DFT results

Compound	Symmetry	System	Method	Vacuum work function [eV]
Ti3TaN	Pm-3m	(100) surface, ending in TiTa over Ti2N	DFT-r2SCAN	4.34
(0001) Zr5S8 surface	R-3m, No. 166	half a plane of Zr termination above 3 S	DFT-r2SCAN	3.52
Eu8In3	P-1	(001) surface, ending in 2 Eu over Eu	DFT-r2SCAN	2.51
(10-1) Sc6PTe3Se2 surface	C2/m, No. 12	Sc termination above 2 Sc	DFT-r2SCAN	3.26
Ta6MoIr	I4/mmm	(001) surface, ending in 2 Ta over 2 Ta and 2 Ta	DFT-r2SCAN	4.02
(103) In2Y4O surface	I4/mmm, No. 139	YO termination above In	DFT-r2SCAN	3.06
(10-11) GaCo3Ge2 surface	P6/mmm, No. 191	half a plane of CoGa termination above Ge	DFT-r2SCAN	4.60
Zr6ZnSn	Pm-3	(211) surface, ending in 2 Zr over Zr2ZnSn	DFT-r2SCAN	3.64